Q: What does r2SCAN+rVV10 give for Hf0.5Zr0.5O2 (polar orthorhombic Pca2₁) doped with Sr on 3.12% of the cation sublattice and charge-balanced by vacancies on 1.56% of O sites (lattice-matched to the polar phase's (001) plane under +2% biaxial strain, own minimum-energy orientation, cation disorder from a single Zr16Hf15SrO63 SQS)?
A: The effective coordination number of strontium is 6.3, the mean bond length around Sr is 2.454 angstrom, the effective coordination number of hafnium is 6.5, the mean bond length around Hf is 2.135 angstrom, the effective coordination number of zirconium is 6.5 and the mean bond length around Zr is 2.150 angstrom.

Task: estimate the r2SCAN+rVV10 result for strontium-doped Hf0.5Zr0.5O2, antipolar orthorhombic phase (Pbca), 6.25% of cation sites doped, 3.12% of oxygen sites vacant as compensation (lattice-matched to the polar phase's (111) plane under +2% biaxial strain, own minimum-energy orientation, cation disorder from a single Hf15Zr15Sr2O62 SQS).
Answer: effective coordination number of strontium 6.6, mean bond length around Sr 2.505 angstrom, effective coordination number of hafnium 6.6, mean bond length around Hf 2.136 angstrom, effective coordination number of zirconium 6.4 and mean bond length around Zr 2.150 angstrom